Computed values

## gaseous [BeEt2]2
PBE0-D3(BJ) results
smallest Be-C interatomic distance, central atom to ligand: 1.710 Å
longest beryllium-carbon distance from centre to ligand: 1.832 Å
IAO net atomic charge on the central beryllium atom: 1.47 e
net atomic charge of the central beryllium atom by Bader partitioning: 1.67 e
M···M distance (M = central atom): 1.965 Å